Calculated properties

crystal, symmetry, functional, result
Hf2MnRh, "P4/mmm, #123", DFT (r2SCAN), interband ε_2 at 3 eV 18; interband ε_2 at 5 eV 11
Pd5Si, "C2/m, #12", DFT (r2SCAN), interband ε_2 at 0.5 eV 47; interband ε_2 at 0.75 eV 43; interband ε_2 at 1 eV 35; interband ε_2 at 1.25 eV 29; interband ε_2 at 1.5 eV 24; interband ε_2 at 2 eV 16
Rh2TaSn, "I4/mmm, #139", DFT (r2SCAN), interband ε_2 at 0.5 eV 32; interband ε_2 at 0.75 eV 35; interband ε_2 at 1 eV 25; interband ε_2 at 1.25 eV 20; interband ε_2 at 1.5 eV 19; interband ε_2 at 2 eV 19
ScFe2B2C, "I4/mmm, #139", DFT (r2SCAN), interband ε_2 at 3 eV 13; interband ε_2 at 5 eV 7.5
YPtSi3, P2/m, DFT (r2SCAN), interband ε_2 at 0.5 eV 37; interband ε_2 at 0.75 eV 36; interband ε_2 at 1 eV 31; interband ε_2 at 1.25 eV 20; interband ε_2 at 1.5 eV 16; interband ε_2 at 2 eV 16
Ca3Pt2In, "Immm, #71", DFT (r2SCAN), interband ε_2 at 0.5 eV 40; interband ε_2 at 0.75 eV 32; interband ε_2 at 1 eV 22; interband ε_2 at 1.25 eV 14; interband ε_2 at 1.5 eV 11; interband ε_2 at 2 eV 9.2
CaScSe2, "R-3m, #166", DFT (r2SCAN), interband ε_2 at 0.5 eV 0.89; interband ε_2 at 0.75 eV 0.53; interband ε_2 at 1 eV 0.66; interband ε_2 at 1.25 eV 7.0; interband ε_2 at 1.5 eV 4.0; interband ε_2 at 2 eV 1.9
rock salt GaTe, "Fm-3m, #225", DFT (r2SCAN), interband ε_2 at 0.5 eV 0.00; interband ε_2 at 0.75 eV 0.00; interband ε_2 at 1 eV 0.00; interband ε_2 at 1.25 eV 0.13; interband ε_2 at 1.5 eV 2.2; interband ε_2 at 2 eV 26
Li3PrSb2, P-3m1, DFT (r2SCAN), interband ε_2 at 3 eV 11; interband ε_2 at 5 eV 10
WAl14, P42/mnm, DFT (r2SCAN), interband ε_2 at 0.5 eV 191; interband ε_2 at 0.75 eV 127; interband ε_2 at 1 eV 95; interband ε_2 at 1.25 eV 77; interband ε_2 at 1.5 eV 58; interband ε_2 at 2 eV 44
Au3InGaSn, "P21/m, #11", DFT (r2SCAN), interband ε_2 at 3 eV 8.3; interband ε_2 at 5 eV 4.0
VMnFe2, "P4/mmm, #123", DFT (r2SCAN), interband ε_2 at 0.5 eV 40; interband ε_2 at 0.75 eV 49; interband ε_2 at 1 eV 60; interband ε_2 at 1.25 eV 36; interband ε_2 at 1.5 eV 28; interband ε_2 at 2 eV 28